CuFe(CO3)2 (P-1) by r²SCAN (remark: the magnetic order is undecided) → net magnetization 0.00 Bohr magnetons per atom
YSb₃F₁₂ (No. 8) by r²SCAN+D3 → net magnetization 0.00 Bohr magnetons per atom
LaPtZnSi₂ (No. 107) by r²SCAN → ρ_calc 8.06 g/cc, cohesion energy 4.91 eV atom⁻¹, Fermi-level density of states 0.258 per eV per atom
SmAuGe (No. 186) by GGA-PBE → E_form -0.85 eV atom⁻¹
Be₃CoO₄ (No. 215) by the learned potential PET-OMATPES, at its own relaxed structure and not DFT's → equilibrium volume predicted by a machine-learned interatomic potential 8.09 Å3/atom, ML-potential energy of formation for structures optimised with the same potential -2.354 eV atom⁻¹, MLIP energy above competing phases (MLIP-relaxed structures) 183 meV atom⁻¹
MnFeCo2 (Fm-3m) by r²SCAN → net magnetization 2.28 Bohr magnetons per atom
hexagonal OsB₂ by r²SCAN → G 202 GPa, Young modulus 505 GPa; vs measured: OsB2 (Pmmn): Young's modulus = 410 GPa
GaN (No. 156) by r²SCANh → net magnetization 0.00 Bohr magnetons per atom
TmNi₄In₂ (No. 139) by r²SCAN → ρ_calc 9.67 g/cc, formation energy with respect to competing phases 181 meV atom⁻¹, Fermi-level density of states 0.60 per eV per atom
Mn₇O₈ (No. 225) by a learned potential, harmonic, on a structure that the potential relaxed and DFT didn't → lowest zone-center optical phonon frequency (MLIP, imaginary shown as negative) 106 1/cm, maximum phonon frequency at Γ from a machine-learned interatomic potential (no NAC) 612 1/cm, lowest cell-doubling zone-boundary phonon frequency (MLIP, imaginary modes shown as negative) 91 1/cm, wavenumber of the largest imaginary mode from a machine-learned force field (written as negative, 0 if absent) 0 1/cm, maximum phonon frequency (machine-learning potential) 618 1/cm, first moment of the normalised phonon DOS from a machine-learned potential 318 1/cm
hexagonal NiSe by GGA-PBE → ρ_calc 7.38 g/cc, cohesion energy 3.92 eV atom⁻¹, Fermi-level density of states 0.67 per eV per atom; vs measured: density = 7.2 g/cm³ (hexagonal, 298 K); NiSe (phase not stated): cohesive energy = 728 kJ/mol (heats of formation)
CsPrCdTe₃ (No. 63) by r²SCAN+rVV10 (remark: 4f levels left out) → calculated band-gap energy 1.76 eV
beta-MgPd₃ (No. 221) by GGA-PBE → ρ_calc 9.12 g/cc, formation energy with respect to competing phases 8 meV atom⁻¹, cohesion energy 3.63 eV atom⁻¹, Fermi-level density of states 1.05 per eV per atom
CoMnO₃ (No. 161) by a test of r²SCAN+U's magnetic order (no splitting calculated) → HSE06 mean altermagnetic band splitting 0.000 eV
BaTeS₂ (No. 113) by GGA-PBE → ρ_calc 4.96 g/cc, formation energy with respect to competing phases 24 meV atom⁻¹, cohesion energy 3.68 eV atom⁻¹
NaNO₃ (No. 15) by r²SCAN → net magnetization 0.00 Bohr magnetons per atom
YBiThO₆ (No. 44) by r²SCAN → ρ_calc 8.65 g/cc, formation energy with respect to competing phases 135 meV atom⁻¹, cohesion energy 6.00 eV atom⁻¹
Sc₇Sn₂B₁₀ (No. 187) by GGA-PBE → net magnetization 0.00 Bohr magnetons per atom
schafarzikite-type CoSb₂O₄ by r²SCAN+U → E_form -1.45 eV atom⁻¹
MnRhPb (No. 129) by a learned potential, on a structure that the potential relaxed and DFT didn't → mean atomic volume of the structure optimised with a machine-learned potential and not with DFT 18.78 Å3/atom, formation energy from a machine-learning potential on its own relaxed structure without DFT relaxation -0.136 eV atom⁻¹, ΔE_MLIP vs. competing phases (MLIP-relaxed, not DFT-relaxed) 101 meV atom⁻¹
ScAl₃O₆ (No. 146) by r²SCAN → cell volume per atom 9.2 Å3/atom
SrCoS₂ (No. 63) by r²SCAN+rVV10 → cell volume per atom 21.4 Å3/atom
TaNbW₂Co₃ (No. 191) by r²SCAN → E_form 0.00 eV atom⁻¹
PaPbSb (P4/nmm) by r²SCAN+rVV10 → G 47 GPa, Young modulus 118 GPa